DFT-r2SCAN gives Ag-doped Cu Σ5 (210)[001] symmetric tilt grain boundary (fcc) (solute on the Cu site 2.6 Å away from the interface plane, boundary area of 0.86 nm² per solute atom) (remark: this method missed its lab check) a solute segregation energy, referenced to a substitutional site in bulk Cu (negative values favour segregation) of -0.06 eV.